Simulation summary

| formula | system | functional | remark | Hf 4f7/2 binding energy (referenced to the vacuum level of the adsorbate-free surface, calibrated to one measured line) [eV] |
|---|---|---|---|---|
| bare monoclinic HfO2(001) | surface Hf atom (bonded to 6 O, and to F of the adsorbate; 1.1 Å below the adsorbate-free surface's top heavy atom; Hf-O 1.92 to 2.62 Å, Hf-adsorbate F 2.31 Å) beside reacted hexafluorobutadiene (split into C4F4 (on Hf and O) and 2 × F (on Hf)), coverage 0.95 per nm² | HSE06 ΔSCF on r2SCAN+rVV10 geometries | its lab check passed, but had no case like this; the surface is metastable, as it has a lower form; its calibration, in a metal, may not carry over; other products may be lower; less sure for a transition metal in a compound | 22.32 |